Calculated properties

compound  system  functional  remark  nuclear quadrupole coupling constant C_Q of ¹⁷O [MHz]
low-density amorphous structure of InGaZnO4 at 5.53 grams per cubic centimetre  O atom (bonded to 2 Ga and 1 Zn at 1.86 to 1.96 Å), defect-free, melt-quenched sample 6  LAK on r2SCAN geometries  such values missed their lab check; a learned potential made the glass  5.71